Simulation summary

low-density a-InGaZnO4 (ρ = 5.53 g/cm³), O atom (bonded to 1 In, 1 Ga and 2 Zn; 3.45 Å from the defect) at an O vacancy holding one H (charge -1; as H on metal; the missing O was bonded to 2 In and 1 Ga; nearest metals In at 1.4 Å, In at 2.1 Å, Ga at 2.7 Å, Ga at 3.2 Å and Zn at 3.2 Å) by HSE06 on r2SCAN geometries (remark: such values missed their lab check; a learned potential made the glass; it may ionize in a larger cell; metals trap two of the electrons, and in HSE06 such forms are almost never as stable as charge +1) → C_Q(¹⁷O) 3.40 MHz